Computed values

With r²SCAN+rVV10, we obtain for a free-standing ZrO2 slab (parent phase: monoclinic P21/c, orientation: (001), cation layers: 6) (2 Nd_Zr and 1 V_O in a bare 2×1 cell of 54 Å², dopants in the first subsurface cation layer) (remark: not checked against measurements; includes a lasting rearrangement of the host) a mean effective coordination number of Nd of 6.35, a mean bond length of Nd of 2.390 Å, a mean Bader charge of Nd of 2.19 e, a shortest distance from Nd to Nd of 4.71 Å, a shortest distance from Nd to O vacancy of 1.99 Å and a mean change in the bond vectors far from the dopants of 0.02 Å.